Computed values

Be on B's site next to N on B's site in h-BN [P63/mmc] (at the measured lattice, charge 0, spin 1/2, about Cs symmetry) was studied in DD-PBE0 on HSE06 geometries, where its summed spin population Σρ(B) equals 0.11 electrons, its summed spin population Σρ(Be) equals 0.01 electrons and its summed spin population Σρ(N) equals 0.88 electrons.